DFT results

Q: What does SCAN give for MgY3S (Pm-3m) (remark: doubtful: it includes the strain energy of another functional's geometry)?
A: The formation energy is -0.9 eV/atom.

Task: estimate the MS2 result for Li2MgSiSe4 (I-4) (remark: doubtful: it includes the strain energy of another functional's geometry).
Answer: formation energy -1.1 eV/atom

Q: What does r²SCAN give for AlKTe2 (I-42d)?
A: The formation energy is -0.9 eV/atom.

Task: estimate the r2SCAN+SOC result for TlKRb2Cl4 (P2/m).
Answer: formation energy -1.9 eV/atom

Q: What does r2SCAN+SOC give for ordered LuSi0.75Ge0.25S (I-42m)?
A: The formation energy is -1.4 eV/atom.

Task: estimate the LDA result for Sc3Ir2Ag (Cmmm) (remark: doubtful: it includes the strain energy of another functional's geometry).
Answer: formation energy -0.8 eV/atom

Q: What does PBEsol give for Sn2NaAgCl6 (R3)?
A: The formation energy is -1.1 eV/atom.

Q: What does PBEsol give for YTi5Al4 (P4/mmm)?
A: The formation energy is -0.2 eV/atom.